Computed values

Ge3Y in Cmcm, r2SCAN-optimized geometry with lattice parameters c < a < b
functional: DFT-PBEsol
resistivity–mean free path product for transport along a, constant-λ approximation: 12.9 ×10⁻¹⁶ Ω m²
(ρ₀λ)_b, constant mean free path: 37.5 ×10⁻¹⁶ Ω m²
c-axis ρ₀λ figure of merit in the constant-mean-free-path approximation: 11.8 ×10⁻¹⁶ Ω m²
ρλ product (constant mean free path, from the direction-averaged conductivity): 15.9 ×10⁻¹⁶ Ω m²

NNb in P-6m2, substitutional Al on the Nb site
functional: DFT-r2SCAN
partial charge on aluminum from Bader analysis: 2.33 e
magnetic moment on the Al atom: 0.0 μ_B
Ω_rel: -2.9 Å^3
nearest Al–N separation: 2.22 Å
nearest Al–Nb separation: 2.86 Å

4H-SiC in P63mc, interstitial W, in the lowest form on its migration path
functional: DFT-HSE06
remark: a rival form or path lies close; not checked against measurements
relaxation volume in charge state 0: 14.7 Å^3

bare AlN(10-10) surface, Si atom (bonded to 3 C and Cl) of intact adsorbed SiMe3Cl, adsorbed at a surface density of 1.08 × 10¹⁴ per cm²
functional: r2SCAN ΔSCF on r2SCAN+rVV10 geometries
remark: its lab check passed, but had no case like this; at best metastable, as a reacted form is lower
Si 2p3/2 binding energy (referenced to the vacuum level of the adsorbate-free surface, calibrated to one measured line): 106.87 eV

Cu(CF3C(O)CC(CF3)O)(vtms) adsorbed on Cu(111), vtms: vinyltrimethylsilane, SiC5H12
functional: rev-vdW-DF2
remark: some starts fell apart, so it may be short-lived
longest O–C bond in the adsorbed species: 1.30 Å
Cu–O bond length in the adsorbate: 2.08 Å
longest C–F bond in the adsorbed species: 1.36 Å

dissociative electron ionisation of an isolated MnH(CO) molecule into MnH⁺, neutral CO and 2 outgoing electrons
functional: CCSD(T)//ωB97X-D3(BJ)
remark: not checked against measurements; spin-contaminated
Eth (thermochemical, 0 K): 7.53 eV

GaInO4Zn in P2/m, complex of Zn on the Ga site and substitutional N on the O site, Ga and Zn ordered in rows, charge +3, C1 symmetry, local vibrational mode: the 2nd highest of 3, an asymmetric O-N-O stretch
functional: DFT-r2SCAN
remark: its lab check passed, but had no case like this
harmonic wavenumber shift Δν for ¹⁵N-for-¹⁴N substitution at the defect's nitrogen atom: -18.6 cm^-1

Si in Fd-3m, ordered alloy with Bi on 1 of 16 Si sites, neutral Si15Bi cell of symmetry F-43m, in shear on (111) along [11-2], other stresses relaxed
functional: DFT-PBEsol
true shear stress at a shear strain of 1.4%: 0.46 GPa
true shear stress at a shear strain of 3.5%: 1.06 GPa
true shear stress at a shear strain of 7%: 1.84 GPa
true shear stress at a shear strain of 10.5%: 2.46 GPa
true shear stress at a shear strain of 14%: 3.28 GPa
true shear stress at a shear strain of 17.5%: 4.09 GPa

Rh(100) substrate with a pseudomorphic Re coating
functional: DFT-PBEsol
remark: the same calculation in r2SCAN+rVV10 missed its lab check on wetting
ΔE per atom for adding monolayer 1 from unstrained bulk metal (< 0 for wetting): 0.56 eV
incremental formation energy per atom of layer 2 vs. unstrained bulk metal: 0.05 eV
incremental formation energy per atom of layer 3 vs. unstrained bulk metal: 0.00 eV
areal energy cost of depositing the first monolayer from the bulk metal (negative if favorable): 1.25 J m-2
adsorption energy per atom of the first monolayer, free-atom reference (positive = exothermic): 8.23 eV
E_buried − E_overlayer per film atom, for the first monolayer under the top substrate layer: -1.09 eV

thermal ALD of Ru on Ru(0001) from Ru(dmbd)(CO)3, then O2, then CH3OH, doses: 10 Pa for 2 s then 100 Pa for 10 s then 100 Pa for 10 s, with 5 s purges, dmbd: 2,3-dimethylbutadiene
functional: a mean-field microkinetic model on r2SCAN+rVV10//rev-vdW-DF2 (worse than guessing on published processes)
remark: this model missed its lab check; the model has no sink for the precursor's carbon, so any that stays limits growth
onset temperature of the ALD window in a scan from 50 to 400 °C: 200 °C

elementary step CH3CHCHC* + * → CH2CHCHC* + H* on tetragonal WSi2(112) with Si termination
functional: r2SCAN+rVV10//rev-vdW-DF2
remark: not checked against measurements; the surface itself rearranges
reaction energy relative to isolated adsorbed species, without coadsorbate interactions: -0.18 eV

polar orthorhombic (Pca21) HfO2, (111) film at +2% biaxial strain, single domain, axis 1 the long one and 3 along the polarization as counted from fluorite
functional: DFT (LDA)
remark: not checked against measurements
C44: 90 GPa
C55: 85 GPa
C66: 128 GPa

α-Al2O3 in R-3c, Al vacancy, total magnetic moment 3 μB for q = 0 and 2 μB for q = -1
functional: DFT-HSE06
remark: the spin is unsure; the carrier changes its orbital on the way; from an extrapolated curve; such barriers missed their lab check, and real ones can be far lower
classical barrier for hole capture at charge state -1 (configuration-coordinate diagram): 0.03 eV

O_i in a-Ga2O3, at a site where it rests at charge 0 as a peroxide ion, with O bonded to Ga at 1.93 Å, Ga at 1.95 Å, and O bonded to Ga at 1.93 Å
functional: DD-PBE0
remark: a learned potential made the glass; not checked against measurements, and a related check on crystals missed; a single hole may be bound too weakly; one site in one model
E_CBM - E(0/-): 1.56 eV
E_CBM - E(-/2-): 1.96 eV
acceptor ionization energy (0/-): 3.40 eV
E(-/2-) - E_VBM: 3.00 eV

N + Ba system (two neutral atoms in free space), lowest electronic state found, classical scattering, repulsive part of the potential, vs. center-of-mass energy
functional: scalar-relativistic CCSD(T)
remark: not checked against measurements
MTCS at 100 eV: 3.10 Å²
MTCS at 300 eV: 1.84 Å²
MTCS at 1000 eV: 0.876 Å²

Mo(CH2CHCH2)4* → Mo(CH2CHCH2)3(CH2CHCH)* + H* on Mo(110)
functional: harmonic transition-state theory on RPBE//rev-vdW-DF2
remark: the barrier may be too low, as DFT didn't follow the whole path
log10(k1/s⁻¹), forward step, T = 200 °C: 3.7
log10(k1/s⁻¹), forward step, T = 300 °C: 5.3
log10(k1/s⁻¹), forward step, T = 400 °C: 6.5
log10 of the backward rate constant in site⁻¹ s⁻¹ at 300 °C and unit coverages: -22.5
reactive sticking coefficient at 300 °C (log10): -6.5